Calculated properties

third intermediate in the aqueous cleavage of the Si-O bond of Si(OH)F2-OSiH3 (a cluster model of SiO2) by HF2⁻, 3 further explicit waters, etchant at 1 mol/L, associative path; at this point: adduct
functional: B3LYP-D4/C-PCM
Si-O distance (bond to the leaving group): 1.935 Å

first transition state (TS1) in the aqueous reaction of H2O with Si(OH)3-OSiH3 (SiO2 model cluster, Si-O bond cleavage), 4 further explicit waters, in pure water, associative path; at this point: Si-O forms and 2 H transfers
functional: B3LYP-D4/C-PCM
Si-O distance (bond to the leaving group): 1.747 Å
magnitude of the imaginary frequency: 521 cm-1
Si-O distance (forming bond): 1.814 Å
angle between the forming bond and the bond to the leaving group: 177 degrees